the gas-phase protolysis RhCl(CO)2 + HN(CH3)2 → Rh(N(CH3)2)(CO)2 + HCl by collision-limit rate theory on PW6B95-D3(BJ)//ωB97X-D3(BJ) (remark: the same calculation in ωB97M-V missed its lab check on rates; no saddle was found, and the real rate may be far lower; the pair may be trapped as a complex) => log10 of an upper bound on the rate constant in cm³ molecule⁻¹ s⁻¹ (100 °C, high-pressure limit) -20.4, log10 of an upper bound on the rate constant in cm³ molecule⁻¹ s⁻¹ (200 °C, high-pressure limit) -18.4, log10 of an upper bound on the rate constant in cm³ molecule⁻¹ s⁻¹ (300 °C, high-pressure limit) -17.1, log10 of an upper bound on the rate constant in cm³ molecule⁻¹ s⁻¹ (400 °C, high-pressure limit) -16.1
hydroxylated m-HfO2(-111) surface (OH coverage: 2.3 nm⁻² terminal, 2.3 nm⁻² bridging), band of the O-H stretch of hydrogen-bonded OH bonded to two Hf (one mode per cell) at the reacting site after the step O-H* + HfCl4 → O-HfCl3* + HCl, 1.3 nm² surface cell by PBEsol (remark: the product may have lower forms) => mean length of the stretching bonds 1.038 Å
cubic silver (Fm-3m) by PBEsol + Boltzmann transport => phonon-limited resistivity at 295 K 1.60 μΩ cm, phonon-limited resistivity at 373 K 2.04 μΩ cm, phonon-limited resistivity at 673 K 3.72 μΩ cm
α-cristobalite SiO2(101) with 4.9 single silanols per nm², reaction O-Hf(NEtMe)3* + O → O-Hf(NEtMe)2(NMeCHMe)* + OH (hydrogen abstraction by a radical; following O-H* + Hf(NEtMe)4 → O-Hf(NEtMe)3* + HNEtMe; the grafted Hf is bonded to one O and one OH of the surface), 1.63 nm² cell by HSE06-D3(BJ)//r2SCAN+rVV10 (remark: not checked against measurements) => reaction energy (from the separated reactants to the separated products) -0.59 eV
gaseous ReS2⁺, triplet, cation of: rhenium disulfide by ωB97X-D3(BJ) (remark: a ground state's spin is unsure) => harmonic wavenumber (mode 1 of 3 in ascending order) 202 cm-1, harmonic wavenumber (mode 2 of 3 in ascending order) 606 cm-1, harmonic wavenumber (mode 3 of 3 in ascending order) 635 cm-1
Cl in place of one Mo atom 1.7 Å below the Si-terminated hexagonal MoSi2(10-11) surface, Cl relaxes off the site by BEEF-vdW on rescaled rev-vdW-DF2 geometries (remark: the same calculation in rev-vdW-DF2 missed its lab check on pure metals; a host atom moved far off its site; metastable, as a structure with a displaced host atom lies lower; reference state: a host atom moved far off its site) => segregation energy (from the like site 4.6 Å deep, negative if this site is favored) -3.83 eV
Σ9 (111)/(-1-15)[1-10] asymmetric tilt grain boundary in diamond-cubic C by r2SCAN (remark: the boundary was relaxed in a higher electronic state) => radius of the largest interstitial hole, to the nearest nucleus 1.86 Å
the gas-phase reaction HfCl4 + cyclo[OSiH2OSiH2] → Hf(OSiH2OSiH2Cl)Cl3, second reactant: a molecular model of a siloxane ring of two Si; surface modeled: silica by ωB97M-V//ωB97X-D3(BJ) => Eckart tunneling factor at the highest transition state (100 °C) 1, Eckart tunneling factor at the highest transition state (200 °C) 1, Eckart tunneling factor at the highest transition state (300 °C) 1, Eckart tunneling factor at the highest transition state (400 °C) 1
short-circuited metal-ferroelectric-metal capacitor of P4mm KNbO3(001) with LaO-terminated LaNiO3(001) as the metal, abrupt interfaces, cubic-phase perovskite LaNiO3 strained to match a single-domain, NbO2-terminated film of 17 cation planes by r2SCAN+rVV10 (remark: not checked against measurements; sensitive to the k-mesh; carriers spilled into the film in r2SCAN+rVV10, so barriers and fields reflect a pinned band edge, not the interface; rough, as the potential in the film isn't linear) => out-of-plane electric field in the film (negative if it opposes the polarization) -0.1 MV/cm
TiN(111) with a mixed O/OH termination (O:OH = 2:1) filling all sites of the next N layer, O atom (bonded to Ti of the surface) of reacted N2O (split into N2 (with no bond to the surface) and O (on Ti)), 1.08 nm⁻² coverage by PBEsol ΔSCF on r2SCAN+rVV10 geometries (remark: its lab check passed, but had no case like this; an idealized termination; other products may be lower) => core-level O 1s binding energy (from the Fermi level, calibrated to one measured line) 529.29 eV
HF* → F* + H* on F-precovered Mo(110) (10.7 F atoms/nm²), supercell area of 1.12 nm² by r2SCAN+rVV10//rev-vdW-DF2 (remark: the same calculation in rev-vdW-DF2 missed its lab check on clean surfaces' barriers; the layer has a lower arrangement that the search missed; the layer rearranges into a higher form than its reference, and a lower one may exist) => energy of the transition state less that on the clean surface, both relative to the gas 0.13 eV
CCHNHC/Ni(111) adsorption system by optB88-vdW//rev-vdW-DF2 (remark: the same calculation in rev-vdW-DF2 missed its lab check) => formation energy (against CH4(g), NH3(g) and H2(g)) 4.14 eV
a-InGaZnO (In:Ga:Zn = 1:2:1), O atom (neighbours Ga at 1.82 Å (which has 4 O), Zn at 1.97 Å (4 O), In at 2.15 Å (6 O); 2.62 Å from the defect) at an O vacancy holding one H (charge -1; as H on metal; the missing O was bonded to 1 In, 1 Ga and 1 Zn; nearest metals In at 2.0 Å, Zn at 2.1 Å, Ga at 2.6 Å, Ga at 3.2 Å and Zn at 3.5 Å) by LAK on r2SCAN geometries (remark: such values missed their lab check; a learned potential made the glass; metals trap two of the electrons, and in HSE06 such forms are almost never as stable as charge +1; includes a lasting rearrangement of the glass; the sign means little, as η is near 1) => quadrupole coupling C_Q of ¹⁷O -3.56 MHz, field-gradient asymmetry η 0.97
gas-phase ion-pair formation e⁻ + Bi(OMe) → Bi⁺ + OCH3⁻ + e⁻ by CCSD(T)//ωB97X-D3(BJ) (remark: not checked against measurements; an atom's spin-orbit lowering may be too small) => thermochemical threshold energy at 0 K 7.91 eV
HBr-induced splitting of Ga(OH)2(H2O)-PH2 (GaP model cluster) at its Ga–P bond under aqueous conditions, 3 additional explicit water molecules, 1 M preassociated etchant, incoming ligand binds to the metal first by ωB97M-V/C-PCM//B3LYP-D4 (remark: this method missed its lab check; the change with temperature is unreliable; the metal has fewer neighbors than in many solids, so may react far more easily than its film; the metal may hold too few waters; ωB97M-V's barriers on metals are below measured ones) => log10 of the Eyring rate per bond in s⁻¹ (80 °C, 1 mol/L of preassociated etchant) 2.0
melt-quenched amorphous InGaZnO4 (quench rate 270 K/ps), Zn atom (bonded to 4 O at 1.91 to 2.14 Å), melt-quench model no. 2, without defects by HSE06 on r2SCAN geometries (remark: such values missed their lab check; a learned potential made the glass; the sign means little, as η is near 1) => quadrupole coupling C_Q of ⁶⁷Zn 26.3 MHz
HfO2/Si(001), O atom (bonded to 4 Hf at 2.03 to 2.35 Å; 3.8 Å into the amorphous HfO2 from the interface) in a stack by HSE06 (remark: one small model of the interface) => intrinsic-atomic-orbital (IAO) charge of O (ground state) -0.80 e
the gas-phase dissociation SbH2(iPr) → SbH2 + iPr by PBE0-D3(BJ)//ωB97X-D3(BJ) (remark: not checked against measurements) => bond dissociation energy at 0 K 2.04 eV
tetragonal Sn2ZnY (P4/nmm), DFT-r2SCAN optimised crystal structure by HSE06 => mean Fermi velocity 9.45 ×10⁵ m/s
TaGa3 (I4/mmm), r2SCAN structure by HSE06 + Boltzmann transport with a constant relaxation time (remark: the same calculation in r2SCAN missed its lab check on Hall coefficients for a constant mean free path; the mean Hall coefficient's sign depends on the scattering that is assumed) => ordinary weak-field Hall coefficient at 295 K (negative if electron-like) (field along a) -26.7 ×10⁻¹⁰ m³/C, ordinary weak-field Hall coefficient at 295 K (negative if electron-like) (field along c) 51.9 ×10⁻¹⁰ m³/C, ordinary weak-field Hall coefficient at 295 K (negative if electron-like) (averaged over directions) -0.486 ×10⁻¹⁰ m³/C
gaseous BCl(NMe2), name: chloro(dimethylamido)boron by PBE0-D3(BJ)//ωB97X-D3(BJ) (remark: not checked against measurements) => vertical ionization energy 7.95 eV, adiabatic ionization energy 6.50 eV, vertical electron affinity -0.03 eV, adiabatic electron affinity 0.39 eV, anion vertical detachment energy 0.97 eV
gas-phase ion-pair formation e⁻ + MoEtCl3 → MoCl3⁻ + C2H5⁺ + e⁻ by CCSD(T)//ωB97X-D3(BJ) (remark: not checked against measurements) => thermochemical threshold energy at 0 K 7.81 eV
wz-ZnO with a cation-site Mg concentration of 66.7%, (0001)-oriented film at -2% epitaxial strain, biaxial, one Mg32Zn16O48 special quasirandom structure, uniform switching through the hexagonal layered (h-BN-type) phase by r2SCAN (remark: the same calculation in r2SCAN+rVV10 missed its lab check; real films switch at far lower fields) => intrinsic coercive field from the path's steepest slope (forward) 32.8 MV/cm, intrinsic coercive field from the path's steepest slope (backward) 32.8 MV/cm
alpha-Al2O3 (R-3c), interstitial As by G₀W₀@r2SCAN + r2SCAN relaxation energies (remark: a lower state may be missing; the host's gap may be too narrow; not converged with the cell's size; not checked against measurements) => transition level above valence band (+1/-1) 6.62 eV